With LAK on r²SCAN geometries, we obtain for an O atom (bonded to 1 In, 1 Ga and 1 Zn; 2.89 Å from the defect) at interstitial H (charge -1; as H on metal; nearest metals Zn at 1.8 Å, In at 2.0 Å, Ga at 2.8 Å, Ga at 3.1 Å and In at 3.2 Å) in am-InGaZnO4 (remark: such values missed their lab check; a learned potential made the glass; usually not the lowest form at this charge) a quadrupole coupling C_Q of ¹⁷O of 3.96 MHz.

With HSE06 on r²SCAN geometries, we obtain for an O atom (bonded to 3 In; 1.87 Å from the defect) at interstitial H (charge +1; as a hydroxyl; nearest metals In at 2.5 Å, Ga at 2.6 Å, In at 2.7 Å, In at 2.7 Å and In at 2.8 Å) in non-crystalline In–Ga–Zn oxide with [In]:[Ga]:[Zn] = 3:1:1 (remark: such values missed their lab check; a learned potential made the glass) a quadrupole coupling C_Q of ¹⁷O of 5.21 MHz.

Calculations on an O atom (bonded to 3 Ga; 3.28 Å from the defect) at interstitial H (charge -1; as a hydroxyl; nearest metals Ga at 2.4 Å, Ga at 2.6 Å, Ga at 2.7 Å, Ga at 2.8 Å and Ga at 2.9 Å) in am-Ga2O3 with HSE06 on r²SCAN geometries (remark: such values missed their lab check; a learned potential made the glass; metals trap two of the electrons, and in HSE06 such forms are almost never as stable as charge +1; includes a lasting rearrangement of the glass) yield a quadrupole coupling C_Q of ¹⁷O of 4.67 MHz.

With LAK on r²SCAN geometries, we obtain for an O atom (bonded to 1 In and 2 Ga; 2.95 Å from the defect) at interstitial H (charge +1; as a hydroxyl; nearest metals Ga at 2.5 Å, In at 2.5 Å, In at 2.6 Å, Ga at 2.7 Å and In at 2.8 Å) in non-crystalline In–Ga–Zn oxide with [In]:[Ga]:[Zn] = 4:2:3 (remark: such values missed their lab check; a learned potential made the glass) a quadrupole coupling C_Q of ¹⁷O of 5.14 MHz.

Calculations on an O atom (bonded to 1 Ga and 3 Zn; to 1 Ga and 2 Zn without the defect; 2.60 Å from the defect) at interstitial H (charge -1; as H on metal; nearest metals Zn at 1.7 Å, In at 1.9 Å, Ga at 2.9 Å, Zn at 3.4 Å and Zn at 3.5 Å) in non-crystalline In–Ga–Zn oxide with [In]:[Ga]:[Zn] = 1:1:2 with HSE06 on r²SCAN geometries (remark: such values missed their lab check; a learned potential made the glass; usually not the lowest form at this charge) yield a quadrupole coupling C_Q of ¹⁷O of -2.73 MHz.

With HSE06 on r²SCAN geometries, we obtain for an O atom (bonded to 2 In, 1 Ga and 1 Zn; to 2 In and 1 Ga without the defect; 3.72 Å from the defect) at interstitial H (charge +1; as a hydroxyl; nearest metals Zn at 2.3 Å, Zn at 2.3 Å, Zn at 2.5 Å, In at 2.6 Å and In at 2.7 Å) in non-crystalline In–Ga–Zn oxide with [In]:[Ga]:[Zn] = 3:1:2 (remark: such values missed their lab check; a learned potential made the glass) a quadrupole coupling C_Q of ¹⁷O of 3.71 MHz.

With r2SCAN, we obtain for an O atom (bonded to 2 In and 2 Ga at 1.85 to 2.38 Å) in amorphous indium gallium oxide with an atomic In:Ga ratio of 3:1 (melt-quench model no. 4, without defects) (remark: such values missed their lab check; a learned potential made the glass) a quadrupole coupling C_Q of ¹⁷O of 3.09 MHz and a field-gradient asymmetry η of 0.52.

Calculations on an O atom (bonded to 3 Ga; to 1 In and 2 Ga without the defect; 1.75 Å from the defect) at an O vacancy (charge +2; the missing O was bonded to 1 In and 2 Ga; nearest metals Ga at 1.7 Å, Ga at 2.1 Å, In at 2.8 Å, Zn at 3.0 Å and Ga at 3.4 Å) in non-crystalline In–Ga–Zn oxide with [In]:[Ga]:[Zn] = 1:4:1 with LAK on r²SCAN geometries (remark: such values missed their lab check; a learned potential made the glass) yield a quadrupole coupling C_Q of ¹⁷O of 4.67 MHz.

With r²SCAN with semicore states, we obtain for an O atom (bonded to 3 In at 2.02 to 2.16 Å) in non-crystalline In–Ga–Zn oxide with [In]:[Ga]:[Zn] = 2:1:1 (melt-quench model no. 7, without defects) (remark: such values missed their lab check; a learned potential made the glass; the sign means little, as η is near 1) a quadrupole coupling C_Q of ¹⁷O of -4.33 MHz.

Calculations on an O atom (neighbours In at 2.08 Å (which has 5 O), In at 2.11 Å (5 O), In at 2.24 Å (6 O), In at 2.29 Å (7 O); 2.52 Å from the defect) at interstitial H (charge -1; as H on metal; nearest metals In at 1.9 Å, In at 2.0 Å, In at 2.8 Å, In at 2.8 Å and In at 3.3 Å) in am-In2O3 with HSE06 on r²SCAN geometries (remark: such values missed their lab check; a learned potential made the glass; usually not the lowest form at this charge; the sign means little, as η is near 1) yield a quadrupole coupling C_Q of ¹⁷O of -2.37 MHz and a field-gradient asymmetry η of 0.95.

Calculations on an O atom (bonded to 2 In and 1 Ga; 1.89 Å from the defect) at interstitial H (charge +1; as a hydroxyl; nearest metals Ga at 2.4 Å, In at 2.6 Å, Zn at 2.6 Å, Ga at 2.8 Å and In at 3.1 Å) in non-crystalline In–Ga–Zn oxide with [In]:[Ga]:[Zn] = 3:2:1 with HSE06 on r²SCAN geometries (remark: such values missed their lab check; a learned potential made the glass) yield a quadrupole coupling C_Q of ¹⁷O of 4.24 MHz.

Calculations on an O atom (bonded to 1 In and 2 Ga; 3.67 Å from the defect) at interstitial H (charge -1; as a hydroxyl; nearest metals Zn at 2.2 Å, Ga at 2.5 Å, Ga at 2.7 Å, In at 2.8 Å and Ga at 3.0 Å) in non-crystalline In–Ga–Zn oxide with [In]:[Ga]:[Zn] = 1:3:2 with r2SCAN (remark: such values missed their lab check; a learned potential made the glass; it may ionize in a larger cell; metals trap two of the electrons, and in HSE06 such forms are almost never as stable as charge +1; includes a lasting rearrangement of the glass) yield a quadrupole coupling C_Q of ¹⁷O of 5.66 MHz and a field-gradient asymmetry η of 0.39.

Calculations on an O atom (bonded to 1 In and 3 Zn; 2.93 Å from the defect) at an O vacancy (charge +2; the missing O was bonded to 1 In and 3 Zn; nearest metals In at 2.3 Å, Zn at 2.4 Å, Zn at 2.5 Å, Zn at 2.7 Å and Zn at 3.3 Å) in amorphous indium zinc oxide with an atomic In:Zn ratio of 1:2 with LAK on r²SCAN geometries (remark: such values missed their lab check; a learned potential made the glass) yield a quadrupole coupling C_Q of ¹⁷O of -1.80 MHz.

With LAK on r²SCAN geometries, we obtain for an O atom (neighbours Ga at 1.81 Å (which has 4 O), Zn at 1.95 Å (4 O), In at 2.28 Å (4 O); 3.19 Å from the defect) at an O vacancy (charge 0; the missing O was bonded to 1 In and 2 Ga; nearest metals Ga at 1.4 Å, In at 1.7 Å, Ga at 2.9 Å, Zn at 3.3 Å and Ga at 3.4 Å) in non-crystalline In–Ga–Zn oxide with [In]:[Ga]:[Zn] = 1:2:1 (remark: such values missed their lab check; a learned potential made the glass) a quadrupole coupling C_Q of ¹⁷O of 4.36 MHz and a field-gradient asymmetry η of 0.46.

Calculations on an O atom (bonded to 3 Ga at 1.82 to 1.98 Å) in amorphous Ga-Zn oxide (Ga:Zn = 5:1) (defect-free, quenched sample 1) with HSE06 on r²SCAN geometries (remark: such values missed their lab check; a learned potential made the glass) yield a quadrupole coupling C_Q of ¹⁷O of 5.02 MHz.

With HSE06 on r²SCAN geometries, we obtain for an O atom (bonded to 1 In, 1 Ga and 1 Zn; 3.01 Å from the defect) at an O vacancy (charge +2; the missing O was bonded to 1 In, 1 Ga and 1 Zn; nearest metals In at 2.2 Å, Zn at 2.3 Å, Ga at 2.8 Å, Zn at 3.1 Å and Zn at 3.4 Å) in non-crystalline In–Ga–Zn oxide with [In]:[Ga]:[Zn] = 1:1:4 (remark: such values missed their lab check; a learned potential made the glass) a quadrupole coupling C_Q of ¹⁷O of 4.30 MHz.

With LAK on r²SCAN geometries, we obtain for an O atom (bonded to 4 In; 2.66 Å from the defect) at an O vacancy holding two H (charge +2; as one H on metal and a hydroxyl; the missing O was bonded to 3 In; nearest metals In at 2.1 Å, In at 2.1 Å, In at 2.3 Å, In at 3.4 Å and In at 3.6 Å) in amorphous indium zinc oxide with an atomic In:Zn ratio of 5:1 (remark: such values missed their lab check; a learned potential made the glass; includes a lasting rearrangement of the glass) a quadrupole coupling C_Q of ¹⁷O of -1.70 MHz.

Calculations on an O atom (bonded to 3 In and 1 Zn at 1.99 to 2.31 Å) in non-crystalline In–Ga–Zn oxide with [In]:[Ga]:[Zn] = 5:1:3 (melt-quench model no. 2, without defects) with r2SCAN (remark: such values missed their lab check; a learned potential made the glass) yield a quadrupole coupling C_Q of ¹⁷O of 1.93 MHz and a field-gradient asymmetry η of 0.40.

With r2SCAN, we obtain for an O atom (bonded to 2 In and 2 Ga; to 1 In and 2 Ga without the defect; 2.94 Å from the defect) at an O vacancy holding one H (charge +1; as H on metal; the missing O was bonded to 3 In; nearest metals In at 2.0 Å, In at 2.2 Å, In at 2.5 Å, Ga at 3.4 Å and In at 3.4 Å) in amorphous indium gallium oxide with an atomic In:Ga ratio of 1:1 (remark: such values missed their lab check; a learned potential made the glass) a quadrupole coupling C_Q of ¹⁷O of -2.67 MHz and a field-gradient asymmetry η of 0.48.

Calculations on an O atom (bonded to 1 Ga and 3 Zn at 1.82 to 2.10 Å) in non-crystalline In–Ga–Zn oxide with [In]:[Ga]:[Zn] = 5:1:6 (melt-quench model no. 4, without defects) with LAK on r²SCAN geometries (remark: such values missed their lab check; a learned potential made the glass) yield a quadrupole coupling C_Q of ¹⁷O of 3.85 MHz.

Calculations on an O atom (bonded to 3 Ga; 2.88 Å from the defect) at interstitial H (charge -1; as H on metal; nearest metals Ga at 1.6 Å, Ga at 2.6 Å, Ga at 3.1 Å, Ga at 3.2 Å and Ga at 3.3 Å) in amorphous indium gallium oxide with an atomic In:Ga ratio of 1:5 with LAK on r²SCAN geometries (remark: such values missed their lab check; a learned potential made the glass; usually not the lowest form at this charge) yield a quadrupole coupling C_Q of ¹⁷O of 5.49 MHz.